DFT results

## Ta4Nb2Mo3W3 (R-3m), 2 + 2 superlattice
r²SCAN results
electronic density of states near the Fermi level (within about 0.4 eV): 0.647 states/eV per atom

## TaPtSe4 (P-3m1), 1 + 1 superlattice
r2SCAN+D3(BJ) results
electronic density of states near the Fermi level (within about 0.4 eV): 0.308 states/eV per atom
VRH shear modulus G: 25.50 GPa
modulus of elasticity (Hill average): 63.72 GPa
elastic constant C11: 141.7 GPa
elastic constant C12: 41.07 GPa
elastic constant C13: 18.52 GPa

## CoVSe3 (P2_1/m)
PBEsol results
electronic density of states near the Fermi level (within about 0.4 eV): 0.602 states/eV per atom

## hexagonal close-packed Pd
optB88-vdW results
electronic density of states near the Fermi level (within about 0.4 eV): 1.980 states/eV per atom

## MnFe3PdNi (Pm)
HSE06 results
electronic density of states near the Fermi level (within about 0.4 eV): 0.343 states/eV per atom
spin polarisation in the vicinity of the Fermi level: -41.50 %
maximum atom-resolved spin moment: 3.738 μB

## BaAgS2 (Cmcm)
HSE12+SOC results
electronic density of states near the Fermi level (within about 0.4 eV): 0.237 states/eV per atom

## HfNbSi2C4 (Pm), 1 + 1 superlattice
r²SCAN results
electronic density of states near the Fermi level (within about 0.4 eV): 0.271 states/eV per atom

## Sc4SnGeS2 (P2/m), 1 + 1 superlattice
r²SCAN results
electronic density of states near the Fermi level (within about 0.4 eV): 0.577 states/eV per atom

## NbCoNi4 (F-43m)
r²SCAN results
electronic density of states near the Fermi level (within about 0.4 eV): 0.708 states/eV per atom
spin polarisation in the vicinity of the Fermi level: -22.90 %
maximum atom-resolved spin moment: 1.797 μB

## HfFeIr2Co2Al2 (P-4m2)
HSEsol results
electronic density of states near the Fermi level (within about 0.4 eV): 0.145 states/eV per atom
spin polarisation in the vicinity of the Fermi level: 99.30 %
maximum atom-resolved spin moment: 3.415 μB

## Co2AgAl (P4/mmm)
PBEsol results
electronic density of states near the Fermi level (within about 0.4 eV): 1.148 states/eV per atom
spin polarisation in the vicinity of the Fermi level: -71.21 %
maximum atom-resolved spin moment: 1.077 μB
MAE per atom (> 0 for easy axis): -0.110 meV per atom
MAE per unit volume (positive for easy-axis anisotropy): -1.405 MJ/m³
element-resolved orbital moment for the most magnetic element: 0.073 μB

## C15 LaOs2 (Fd-3m)
r²SCAN results
electronic density of states near the Fermi level (within about 0.4 eV): 1.143 states/eV per atom
elastic constant C11: 176.6 GPa
elastic constant C12: 199.0 GPa
elastic constant C44: 6.16 GPa

## Ti2Cu5Ni5 (Pmma), 2 + 2 superlattice
BEEF-vdW results
electronic density of states near the Fermi level (within about 0.4 eV): 0.599 states/eV per atom

## Ni2GaSiGe2 (P1)
PBEsol results
electronic density of states near the Fermi level (within about 0.4 eV): 0.262 states/eV per atom

## CuNi (P-6m2), 1 + 1 superlattice
HSE06 results
electronic density of states near the Fermi level (within about 0.4 eV): 0.454 states/eV per atom

## Sc3Ru2Co (Cmmm)
OFR2 results
electronic density of states near the Fermi level (within about 0.4 eV): 0.787 states/eV per atom

## rutile RuO2
HSE06 results
electronic density of states near the Fermi level (within about 0.4 eV): 0.226 states/eV per atom

## MnFeW2P4 (P-6m2), 2 + 2 superlattice
PBEsol results
electronic density of states near the Fermi level (within about 0.4 eV): 0.599 states/eV per atom
spin polarisation in the vicinity of the Fermi level: -7.42 %
maximum atom-resolved spin moment: 1.641 μB

## Mn2PtNi3 (P4/mmm)
PBEsol results
remark: doubtful
electronic density of states near the Fermi level (within about 0.4 eV): 1.160 states/eV per atom

## ZnSbP (R3m)
PBEsol results
electronic density of states near the Fermi level (within about 0.4 eV): 0.307 states/eV per atom

## VIr2Si3 (R3m)
r²SCAN results
electronic density of states near the Fermi level (within about 0.4 eV): 0.363 states/eV per atom

## NbVTe4 (P-3m1), 1 + 1 superlattice
HSE06+D3(BJ) results
electronic density of states near the Fermi level (within about 0.4 eV): 0.377 states/eV per atom
spin polarisation in the vicinity of the Fermi level: 16.05 %
maximum atom-resolved spin moment: 1.874 μB

## CrRu2ZnGa (P4/mmm), 1 + 1 superlattice
r²SCAN results
electronic density of states near the Fermi level (within about 0.4 eV): 0.546 states/eV per atom
spin polarisation in the vicinity of the Fermi level: 48.97 %
maximum atom-resolved spin moment: 2.228 μB

## AuZn3 (I4/mmm)
r²SCAN results
electronic density of states near the Fermi level (within about 0.4 eV): 0.222 states/eV per atom

## inverse Heusler Mn2CoSi
PBEsol results
electronic density of states near the Fermi level (within about 0.4 eV): 0.713 states/eV per atom
spin polarisation in the vicinity of the Fermi level: 70.80 %
maximum atom-resolved spin moment: 2.478 μB

## SrNiCuGe (P6_3mc)
TASK results
electronic density of states near the Fermi level (within about 0.4 eV): 0.402 states/eV per atom

## CeIrSi (I41md)
HSE06 results
electronic density of states near the Fermi level (within about 0.4 eV): 0.699 states/eV per atom

## Hf2ZrSnS7Te (Cm), 1 + 1 superlattice
rev-vdW-DF2 results
electronic density of states near the Fermi level (within about 0.4 eV): 0.130 states/eV per atom

## LaPdGa2Ge (Imm2)
PBEsol results
electronic density of states near the Fermi level (within about 0.4 eV): 0.269 states/eV per atom

## WAl5 (P6322)
HSE06 results
electronic density of states near the Fermi level (within about 0.4 eV): 0.146 states/eV per atom

## NbVC2 (P4/mmm), 1 + 1 superlattice
rMS-RPBEl results
electronic density of states near the Fermi level (within about 0.4 eV): 0.504 states/eV per atom

## Ca4Mg3Cd (Im-3m)
HSE06 results
electronic density of states near the Fermi level (within about 0.4 eV): 0.676 states/eV per atom